Crystal	Case	Functional	Remark	Reaction energy from separated reactants to separated products [eV]
Si dangling bond with three Si back-bonds in the near-interface region of Si(001) covered by HfO2	0.7 Å into the Si from interface 2, the lower (001) face of Si against HfO2, total charge 0, reaction: Si• + HF → Si-F + H	HISS	one path at one site in one model; a carrier stays in the bands, so the reacting atoms have another charge; not checked against measurements	-0.26
three-coordinated Si defect (2 × Si, 1 × O neighbors) near the interface of Si(001) with SiO2	1.2 Å into the Si from interface 1, total charge 0, reaction: Si• + H2 → Si-H + H	HISS	one path at one site in one model; the same calculation in HSE06 missed its lab check	0.83